With HSE06-D3(BJ)//r2SCAN+rVV10 with a CCSD(T) cluster correction, we obtain for the etch step (*Si)Ge(OH)3 + HF(g) → *SiH + GeF(OH)3(g) (HF breaking the last Ge-Si back bond) on H-terminated Si(111) (one H per surface Si atom) (1.15 nm² surface cell) (remark: not checked against measurements) a ΔE_ads prior to reaction (< 0 when bound) of -0.49 eV, a ΔE_rxn with reactants and products at infinite separation of 0.01 eV, an energy change on forming the adsorbed products from the separated reactants of -0.26 eV and an energy required to desorb the volatile reaction product of 0.27 eV.
With rev-vdW-DF2//r2SCAN+rVV10, we obtain for the etch step (*N)SiF3 + CHF3(g) → *N(CHF2) + SiF4(g) (CHF3 breaking the last Si-N back bond; once the site has reacted with 2 HF) on β-Si₃N₄(0001) surface terminated with 6.0 F and 6.0 NH per nm² (1.50 nm² surface cell) (remark: not checked against measurements) a ΔE_ads before reaction (negative if bound) of -0.29 eV, a ΔE (separated reactants → separated products) of -0.46 eV, an energy of reaction at the most favorable site found, from isolated reactants to desorbed products of -0.68 eV and an energy of the adsorbed product state with respect to the separated reactants of -0.70 eV.
Calculations on the etch step (*O)3Si(OCH3) + HCl(g) → (*O)3SiCl + CH3OH(g) (HCl replacing OCH3) on single-silanol-terminated (101) surface of α-cristobalite SiO₂ with a hydroxyl density of 4.9 nm⁻² (1.63 nm² surface cell) with HSE06-D3(BJ)//r2SCAN+rVV10 with a ωB97M-V cluster correction (remark: not checked against measurements) yield a ΔE_ads prior to reaction (< 0 when bound) of -0.40 eV, a ΔE_rxn with reactants and products at infinite separation of 0.23 eV, an energy change on forming the adsorbed products from the separated reactants of -0.05 eV and an energy required to desorb the volatile reaction product of 0.28 eV.
Calculations on the reaction Ge-H* + SiMe3(NMe2) → Ge-NMe2* + SiHMe3 (ligand's swap with surface hydrogen) on Ge(100)-(2×1) with H-Ge-Ge-H surface dimers (1.28 nm² surface cell) with rev-vdW-DF2//r2SCAN+rVV10 (remark: not checked against measurements) yield an adsorption energy of the reactant before it reacts (negative values mean binding) of -0.42 eV, an energy of the separated products relative to the separated reactants of 0.31 eV, a pre-desorption reaction energy, from separated reactants to adsorbed products of 0.05 eV and an E_des (product) of 0.26 eV.
With r2SCAN+rVV10, we obtain for the reaction MoO2Cl2 → MoO2Cl* + Cl* (dissociative adsorption) on clean (110) surface of InAs (1.57 nm² surface cell) (remark: not checked against measurements) an adsorption energy of the reactant before it reacts (negative values mean binding) of -1.40 eV and a reaction energy relative to the separated reactants of -1.74 eV.
Calculations on the reaction SiHCl(g) → SiHCl* (addition to dangling bonds; the Si atom bridges the two sites) at two neighbouring atoms of a step's edge (bare Si and bare Si) on otherwise H-passivated 4H-SiC(0001̄) surface with bilayer-high steps (2.62 nm² surface cell) with r2SCAN+rVV10 (remark: not checked against measurements; a structure isn't fully relaxed; its electronic state is in doubt; one of the step's bonds has already formed) yield an adsorption energy of the reactant before it reacts (negative values mean binding) of -3.34 eV.
Calculations on the reaction GeCl2(g) → GeCl2* (addition to dangling bonds; the Ge atom bridges the two sites) at the two atoms of one dimer (bare Ge and bare Ge) on otherwise Cl-covered Si(001)-2×1 (2.36 nm² cell) with r2SCAN+rVV10 (remark: not checked against measurements; one of the step's bonds has already formed) yield an adsorption energy of the reactant before it reacts (negative values mean binding) of -0.88 eV.
With r2SCAN+rVV10, we obtain for the reaction SiHCl3(g) → SiHCl2* + Cl* (dissociative adsorption) at the two atoms of one dimer (bare Si and bare Si) on H-covered silicon (001) surface with 2×1 periodicity, apart from the reaction site, containing one Sn atom in the nearest like top-layer site not bonded to the reaction site (2.36 nm² surface cell) (remark: not checked against measurements) an adsorption energy of the reactant before it reacts (negative values mean binding) of -0.37 eV and a reaction energy relative to the separated reactants of -2.44 eV.
With HSE06-D3(BJ)//r2SCAN+rVV10, we obtain for the reaction H2O(g) → OH* + H* (dissociative adsorption; OH goes to the In rest atom and H to the In adatom) at an adatom and the nearest rest atom (bare In and bare In) on clean InN(0001)-(2×2) with In adatoms (1.30 nm² surface cell) (remark: not checked against measurements) an adsorption energy of the reactant before it reacts (negative values mean binding) of -1.02 eV.
With HSE06-D3(BJ)//r2SCAN+rVV10, we obtain for the ligand transfer F* + BCl3 → Cl* + BFCl2, which hands Cl to a top Al atom (originally bonded to 6 F; already with 2 Cl in place of as many F) on α-AlF3(01-12) at its sixfold site (1.92 nm² cell) (remark: not checked against measurements) a ΔE_ads before reaction (negative if bound) of -1.03 eV and an energy of the adsorbed product state with respect to the separated reactants of 1.53 eV.
With RPBE//r2SCAN+rVV10, we obtain for the ligand transfer O* + TiF4 → O-TiF3* + F*, which hands F to a top Hf atom (originally bonded to 5 O) on bare amorphous HfO2 (1.19 nm² cell) (remark: not checked against measurements; a ligand has nearly transferred in the adsorbed state; one patch of a glass that a learned potential made) a ΔE_ads before reaction (negative if bound) of -1.56 eV.
Calculations on the ligand transfer F* + SiCl(CH3)3 → Cl* + SiF(CH3)3, which hands Cl to a top La atom (originally bonded to 9 F) on LaF3(0001) (1.33 nm² cell) with HSE06-D3(BJ)//r2SCAN+rVV10 (remark: not checked against measurements) yield a ΔE_ads before reaction (negative if bound) of -0.71 eV, a ΔE (separated reactants → separated products) of -0.60 eV and an energy of the adsorbed product state with respect to the separated reactants of -0.40 eV.
With ωB97M-V//r2SCAN+rVV10, we obtain for the reaction N-GaMe2* + H → N-GaMe(CH2)* + H2 (hydrogen abstraction by a radical; following N-H* + GaMe3 → N-GaMe2* + CH4; the grafted Ga is bonded to one N and one NH2 of the surface) on GaN(101̄0) passivated with NH₂ on Ga and H on N, one on each top-layer atom (0.99 nm² surface cell) (remark: not checked against measurements) an adsorption energy of the reactant before it reacts (negative values mean binding) of 0.02 eV, an energy of the separated products relative to the separated reactants of -0.09 eV, an energy of reaction from isolated reactants to isolated products, at the best site identified of -0.15 eV, a pre-desorption reaction energy, from separated reactants to adsorbed products of -0.16 eV and an E_des (product) of 0.07 eV.